We ran PBEsol at r²SCAN's lattice on a strontium-on-hafnium substitution next to a nitrogen-on-oxygen substitution (Sr_Hf–N_O) in monoclinic HfO2 (P2_1/c, #14) (charge +2, at a 3-fold site of O, C1 symmetry, local vibrational mode: the highest of 2, mainly a stretch of O-N) (remark: its lab check passed, but had no case like this) and found that its harmonic mode frequency ω (96-site supercell, Brillouin zone sampled at one point) is 1119 cm^-1.
When a gain peak (mostly the Ge-H stretch of GeH bonded to three Ge) in the infrared difference spectrum (after less before, reacting groups only, field normal to the surface, 20 cm-1 line width) of the step Ge-H* + Hf(NEtMe)4 → Ge-Hf(NEtMe)3* + HNEtMe on H-terminated Ge(100)-(2×1) (one H per dimer atom) (in-plane cell area of 1.3 nm²) is calculated with r²SCAN+rVV10 (remark: the product may have lower forms), the harmonic vibrational frequency is 2042 cm^-1.
We ran PBEsol on the band of the rock of CH2 bonded to C and N (mixed with the rock of CH3 bonded to C; rock of CH3 bonded to N; the higher in wavenumber of 2 such; one mode per cell) at the reacting site after the step N-H* + Hf(NEtMe)4 → N-Hf(NEtMe)3* + HNEtMe on α-cristobalite SiO2(101) with 4.9 NH2 per nm² (1.6 nm² cell) (remark: such values missed their lab check in r2SCAN+rVV10; one of several forms of this termination; the product may have lower forms) and found that its harmonic vibrational frequency is 1114 cm^-1.
We ran HSE06 at r²SCAN's lattice on interstitial hydrogen next to a germanium-on-silicon substitution (H_i–Ge_Si) in β-Si3N4 (charge +1, C1 symmetry, local vibrational mode: the highest of 4, mainly a stretch of N-H) (remark: rough, as the stretch pulls hard on its neighbours) and found that its harmonic frequency is 2557 cm^-1.
We ran RPBE at r²SCAN's lattice on interstitial oxygen next to a beryllium-on-silicon substitution (O_i–Be_Si) in 4H-SiC (4H polytype, charge -2, Cs symmetry, local vibrational mode: the 2nd highest of 5, mostly of atoms other than the defect's O and Be) and found that its harmonic frequency is 999 cm^-1.
When S on O's site next to interstitial H in wurtzite ZnO (P63mc) (charge +1, Cs symmetry, local vibrational mode: the 3rd highest of 4 found about its light atoms, a bend or wag of H across its bond to O) is calculated with PBEsol at r²SCAN's lattice (remark: further local modes may be missing), the harmonic frequency is 749 cm^-1.
When gaseous TiH2Cl (name: chlorodihydridotitanium) is calculated with ωB97X-D3(BJ), the harmonic normal-mode frequency no. 1 of 6 counted from the lowest is 80 cm^-1, the harmonic normal-mode frequency no. 2 of 6 counted from the lowest is 333 cm^-1, the harmonic normal-mode frequency no. 3 of 6 counted from the lowest is 433 cm^-1, the harmonic normal-mode frequency no. 4 of 6 counted from the lowest is 660 cm^-1, the harmonic normal-mode frequency no. 5 of 6 counted from the lowest is 1728 cm^-1 and the harmonic normal-mode frequency no. 6 of 6 counted from the lowest is 1767 cm^-1.
When the band of the antisymmetric B-H stretch of BH3 bonded to Si (2 modes per cell) at the reacting site after the step B2H6(g) → BH3* + BH3(g) (at an adatom and the nearest rest atom (bare Si and bare Si)) on clean Si(111)-2×2 with adatoms (1.5 nm² cell) is calculated with r²SCAN+rVV10 (remark: the product may have lower forms), the intensity-weighted harmonic frequency ΣI_iω_i/ΣI_i is 2439 cm^-1, the Morse-corrected vibrational frequency is 2332 cm^-1 and the ν̃_harm with H replaced by ²H is 1814 cm^-1.